Simulation summary

r²SCAN gives a Si atom occupying a C lattice site in B1 hafnium carbide (1 out of 27) an electronic density of states near the Fermi level (within about 0.4 eV) of 0.127 states/eV per atom.
optB88-vdW predicts that a neutral vacancy on the Se sublattice in Pb3 S1 Se2 [Immm] (supercell size: 30 atoms, reference: pure elements) has a formation energy of 2.32 eV.
PBE gives C1 Cr1 Te1 [Pmn21] a total magnetic moment per atom of 0.73 μB per atom.
PBE predicts that Ge1 S1 Sn1 Te1 [Cm] has a min. internuclear distance of 2.563 Å.
PBEsol gives the (010) surface of TiNbSi4 [Amm2] (3.5 Å film) a mean nearest-neighbour (NN) spacing of 2.462 Å, a geometric slab thickness excluding atomic radii of 3.165 Å and a min. internuclear distance of 2.364 Å.
PBEsol gives hexagonal Na3P [P63/mmc] an enthalpy of formation of -0.34 eV/atom. Experimentally, it has a formation enthalpy of -32 kcal/mol (Na3As type).
HSEsol predicts that C2 Si1 Ti1 [Cm] has a calculated width of the largest electronic gap close to EF of 1.500 eV and a calculated HOMO-LUMO energy gap ΔEHL of 1.500 eV.
PET-OMat-S (machine-learned potential) gives the (11-20) surface of Cd2 S3 Se2 Zn3 [R3m] (3.9 Å thick layer) a surface energy σ of 0.21 J m-2.
MACE-MPA-0 (machine-learned potential) predicts that Al1 Nb1 O8 Ta1 Y1 [P2] has an enthalpy of formation of -3.11 eV/atom.
HSE06@PBE predicts that S5 Se1 Zn6 [P3m1] has a calculated width of the largest electronic gap close to EF of 2.526 eV and a calculated HOMO-LUMO energy gap ΔEHL of 2.526 eV.
r²SCAN predicts that ordered HgSe0.5S0.5 [P-4m2] (remark: doubtful: it includes the strain energy of another functional's geometry) has an enthalpy of mixing ΔH_mix from the F-43m end members HgS and HgSe of 4.791 meV per atom.
PBE predicts that a Ge atom occupying a P lattice site in ordered GaSb0.25P0.75 [P-43m] (1 out of 12) has a calculated HOMO-LUMO energy gap ΔEHL of 0.000 eV.
PBE+D3(BJ) gives a neutral S vacancy (site 2 of 4) in NbMo3S8 [Pmm2] (24-atom cell) an electronic density of states near the Fermi level (within about 0.4 eV) of 0.333 states/eV per atom.
LDA predicts that the (11-20) surface of Bi1 Ga1 In1 Sb1 [R3m] (9.1 Å thick layer) has an electron affinity χ of 3.93 eV.
PBE predicts that I substituting for Te (next to 2 Ga) in AlGaS2Te [Imm2] (1 in 6) (remark: doubtful: it includes the strain energy of another functional's geometry) has a substitution energy E_sub of 0.84 eV.
PBEsol+D3(BJ) predicts that a sheet of BiInSe3 [R3m] (2 layers) (remark: doubtful) has an electron affinity χ of 5.24 eV.